## MoCu₂Al (Cmmm)
HSEsol+SOC results
calculated band gap: 0.00 eV

## Mg₃ZnO₄ (Pmmm), -3% uniaxial strain along [010]
DFT-HSE06 results
calculated band gap: 4.85 eV

## RbLiZrF₆ (P312), on the lattice of RbLiTiF6
DFT-HSE06 results
calculated band gap: 9.47 eV

## Cs2Pt (Fm-3m)
WC results
calculated band gap: 1.42 eV

## LaYTa₂O₈ (C2)
DFT (LDA) results
calculated band gap: 3.96 eV

## AlBN₂ (Cm), +1% biaxial strain in the (100) plane, other dimensions held
MN15 results
calculated band gap: 5.70 eV

## CsAg₂Cl₃ (Immm)
DFT-r2SCAN results
calculated band gap: 2.12 eV

## GeSi3 (R-3), +1% uniaxial strain along [0001]
DFT-HSE06 results
remark: doubtful
calculated band gap: 0.22 eV